Calculated properties

Ge on Zr's site next to Y on Zr's site in monoclinic ZrO2 (P21/c) was studied in r²SCAN, where its lowest energy found relative to the nearest pair (charge -1, 4.56 Å apart) equals 0.32 eV.

Ba on Hf's site next to Sc on Hf's site in monoclinic HfO2 (P21/c) was studied in r²SCAN, where its lowest energy found relative to the nearest pair (charge -3, 4.54 Å apart) equals 0.03 eV.